Calculated properties

In experiments on V5Al8 (I-43m), the formation enthalpy is -70 kcal/mol, or -0.233 eV/atom (298 K).
Q: What does r2SCAN give for orthorhombic V<sub>5</sub>Al<sub>8</sub> (Fmm2, orthorhombic)?
A: The formation energy is -0.3 eV/atom.

Task: estimate the r2SCAN result for Zr6Ni16Ga7 (Fm-3m).
Answer: bulk modulus 176 GPa

Task: estimate the r2SCAN+U+rVV10 result for monoclinic RbCuCl<sub>3</sub> (C2/c, monoclinic).
Answer: energy above hull 0.0 meV/atom and density 3.44 g/cm³

Task: estimate the r2SCAN result for trigonal InAlF<sub>6</sub> (P-31c, trigonal).
Answer: field gradient Vzz (In) -2.79 ×10²¹ V/m², field gradient's asymmetry (In) 0.00, quadrupole coupling size (In) 52.2 MHz, highest NQR line (In) 8.69 MHz, field gradient Vzz (Al) -0.178 ×10²¹ V/m² and field gradient's asymmetry (Al) 0.00

Task: estimate the r2SCAN result for LaGa2Ge2 (I4/mmm).
Answer: interband ε2 (3 eV) 19 and interband ε2 (5 eV) 6.6

Q: What does r2SCAN+rVV10 give for monoclinic CsCaPS<sub>4</sub> (P2<sub>1</sub>/m, monoclinic)?
A: The distance to the next valence band is 0.12 eV.

Task: estimate the r2SCAN result for Ba3ScB9O18 (P63/m).
Answer: electrons per atom (filled shells, O 2p) 5.0 and band centre from the valence band top (filled shells, O 2p) -2.73 eV

Task: estimate the r2SCAN+U result for tetragonal Ba<sub>2</sub>MnSi<sub>2</sub>O<sub>7</sub> (P-42<sub>1</sub>m, tetragonal).
Answer: electrons per atom (filled shells, O 2p) 5.3 and band centre from the valence band top (filled shells, O 2p) -3.34 eV

Q: What does r2SCAN give for Ag4Al3 (C2/m)?
A: The mean Bader charge (Ag) is -0.62 e and the mean Bader charge (Al) is 0.82 e.

Task: estimate the r2SCAN+U+rVV10 result for Fr2NiO2 (I4/mmm).
Answer: mean Bader basin volume (Fr) 39.1 Å³, mean Bader basin volume (Ni) 21.6 Å³ and mean Bader basin volume (O) 17.7 Å³

Task: estimate the r2SCAN+SOC result for rhombohedral CsRb<sub>2</sub>LaCl<sub>6</sub> (R3, rhombohedral).
Answer: valence spin splitting 29 meV and conduction spin splitting 4 meV

Task: estimate the r2SCAN+rVV10 result for K3Y2UTe6 (C2/m).
Answer: electron effective mass 0.47 m_e

Q: What does r2SCAN give for tetragonal YPtGa<sub>2</sub>Al<sub>4</sub> (P4/mmm, tetragonal)?
A: The states at Fermi level with spin-orbit coupling is 0.17 per eV per atom.

Task: estimate the r2SCAN result for rhombohedral Fe<sub>4</sub>Co<sub>3</sub> (R3m, rhombohedral).
Answer: interband ε2 (0.5 eV) 28, interband ε2 (0.75 eV) 30, interband ε2 (1 eV) 28, interband ε2 (1.25 eV) 25, interband ε2 (1.5 eV) 19 and interband ε2 (2 eV) 18

Q: What does r2SCAN give for Hf2ZrNiPd3As4 (Pm)?
A: The computed band gap is 0.0 eV.

Q: What does r2SCAN give for monoclinic Sc<sub>2</sub>RhGe<sub>3</sub> (Cm, monoclinic)?
A: The plasma frequency is 3.29 eV, the rms Fermi velocity is 3.75 ×10⁵ m/s, the resistivity times mean free path is 18.5 ×10⁻¹⁶ Ω m², the lowest plasma frequency is 2.86 eV, the highest plasma frequency is 3.74 eV and the resistivity times mean free path along best axis is 15.1 ×10⁻¹⁶ Ω m².

Q: What does r2SCAN+rVV10 give for triclinic RbNaSiS<sub>3</sub> (P-1, triclinic)?
A: The field gradient Vzz (Rb) is -2.40 ×10²¹ V/m², the field gradient's asymmetry (Rb) is 0.41, the quadrupole coupling size (Rb) is 7.76 MHz, the highest NQR line (Rb) is 3.99 MHz, the field gradient Vzz (Na) is 0.29 ×10²¹ V/m² and the field gradient's asymmetry (Na) is 0.90.

Task: estimate the r2SCAN+rVV10 result for rhombohedral Hg<sub>3</sub>In<sub>2</sub>Se<sub>6</sub> (R3, rhombohedral).
Answer: nearest neighbours (Hg–Se) 2.57 Å and nearest neighbours (In–Se) 2.59 Å

Q: What does r2SCAN+rVV10 give for NaSrI2Br (P21/m)?
A: The computed least direct gap is 4.38 eV and the computed band gap with spin-orbit coupling is 4.09 eV.

Task: estimate the HSE06 result for triclinic KGd(SO<sub>4</sub>)<sub>2</sub> (P-1, triclinic).
Answer: computed band gap 7.4 eV

Q: What does r2SCAN give for tetragonal SrHfTaIr<sub>2</sub> (I-4m2, tetragonal)?
A: The reflectance (450 nm) is 40 %, the reflectance (550 nm) is 40 %, the reflectance (633 nm) is 45 % and the reflectance (650 nm) is 46 %.

Q: What does r2SCAN+U+rVV10 give for VBr3 (C2/c)?
A: The distance to the next valence band of its spin is 0.00 eV.

Task: estimate the HSE06 result for Mg2Mn2Ta2O9 (P-3c1).
Answer: computed least direct gap 4.56 eV and computed band gap with spin-orbit coupling 4.28 eV

Q: What does r2SCAN+U give for NiMnV2O7 (C2)?
A: The elastic constant (C11) is 129 GPa, the elastic constant (C12) is 98.8 GPa, the elastic constant (C13) is 109 GPa, the elastic constant (C22) is 149 GPa, the elastic constant (C23) is 102 GPa and the elastic constant (C33) is 194 GPa.